DFT results

hexagonal CuInO₂ (No. 194) was studied in HSE, where its computed widest gap near the Fermi level equals 1.924 eV and its computed gap between filled and empty levels equals 1.924 eV.
Within revPBE, Sn substituting for In in CuPt-ordered InAlP2 (R3m) (1 in 7) (remark: doubtful: it includes the strain energy of another functional's geometry) is found to have a substitution energy of 1.21 eV.